Computed values

DFT-r2SCAN gives NaZn13-type LaCo13 a Re(ε) at 633 nm of -4.9.